Calculated properties

C18H10F2N2O4 in P21/c by rVV10 => mean distance from the F site to its first shell of neighbours 1.371 Å
C7H5FO2 in P21 by HSE06+D3 => mean distance from the F site to its first shell of neighbours 1.365 Å
C10H10F4N2Zn in P21/c by r2SCAN+D3(BJ) => mean distance from the F site to its first shell of neighbours 1.889 Å